{"compound": "L12 PtNi3", "space_group": "No. 221", "system": "at a pressure of 4 GPa", "method": "MEAM (force field)", "lowest optical phonon at the zone centre (negative if imaginary) [cm⁻¹]": 166.2}
{"compound": "spinel MgNi2O4", "system": "spins antiparallel between neighbouring (001) planes", "method": "GGA-PBEsol", "density [g/cm³]": 4.985, "mean distance to the nearest neighbour [Å]": 1.914}
{"compound": "hexagonal barium manganese fluoride (Ba4Mn3F14)", "space_group": "No. 189", "method": "PBE+U", "lattice constant a [Å]": 7.198, "lattice constant c [Å]": 7.720}
{"compound": "MgCd2ZnO4", "space_group": "R3m", "method": "CHGNet 0.3.0 (machine-learned potential)", "bulk modulus [GPa]": 95}
{"compound": "trigonal WZrS3Se", "space_group": "No. 156", "system": "at a pressure of 6 GPa", "method": "rev-vdW-DF2", "volume [Å³ per atom]": 18.7}
{"compound": "triclinic InGaAl2S5O", "space_group": "No. 1", "system": "+1.5% (001) biaxial strain", "method": "r²SCAN", "computed smallest direct gap [eV]": 1.817}
{"compound": "orthorhombic strontium phosphide (Sr3P4)", "space_group": "No. 43", "system": "uniaxial strain ε = +3% along [001]", "method": "GGA-PBEsol", "energy relative to the unstrained cell [meV/atom]": 4.726, "uniaxial stress, positive in tension [GPa]": 2.031}
{"compound": "antifluorite sodium telluride", "method": "GGA-PBE", "remark": "without LO-TO splitting", "top optical phonon [cm⁻¹]": 157}
{"compound": "Ta2Si", "space_group": "I4/mcm", "system": "+1.5% biaxial strain in the (100) plane", "method": "GGA-PBEsol", "density of states within about 0.2 eV of the Fermi level [states/eV per atom]": 0.551, "energy relative to the unstrained cell [meV/atom]": 7.386, "mean in-plane stress, positive in tension [GPa]": 4.926}
{"compound": "tetragonal strontium indium vanadium oxide (SrInVO4)", "space_group": "No. 107", "system": "at a pressure of 7.5 GPa", "method": "r²SCAN", "remark": "doubtful: the cells may be in different spin or electronic states, so their differences needn't come from the stated change", "net moment [μB per atom]": 0.21}
{"compound": "Ga2AlP3", "space_group": "P3m1", "system": "-1.2% biaxial strain in the (0001) plane", "method": "GGA-PBEsol", "computed band gap [eV]": 1.30}
{"compound": "HfTiO4", "space_group": "Pnc2", "method": "LAK", "hole mass (harmonic mean over directions) [m_e]": 1.633}
{"compound": "trigonal vanadium tin selenide (VSnSe4)", "space_group": "No. 164", "system": "FM state", "method": "DFT-LDA", "net moment [μB per atom]": 0.18}
{"compound": "WPt", "space_group": "P4/nmm", "method": "PET-OMat-S (machine-learned potential)", "shear modulus (Hill average) [GPa]": 85.36, "Young's modulus (Hill average) [GPa]": 230.1, "Poisson's ratio (Hill average)": 0.348, "longitudinal speed of sound in a polycrystal [km/s]": 4.285, "transverse speed of sound in a polycrystal [km/s]": 2.070, "elastic Debye temperature [K]": 276.1}
{"compound": "trigonal hafnium tungsten molybdenum nitride (HfW2MoN4)", "space_group": "No. 164", "system": "-1.2% (11-20) biaxial strain", "method": "GGA-PBEsol", "density of states within about 0.2 eV of the Fermi level [states/eV per atom]": 0.344, "energy relative to the unstrained cell [meV/atom]": 7.161, "mean in-plane stress, positive in tension [GPa]": -9.185}
{"compound": "rhombohedral ordered GeS0.5Te0.5", "space_group": "No. 160", "system": "+1% (10-10) biaxial strain", "method": "GGA-PBEsol", "volume [Å³ per atom]": 22.7}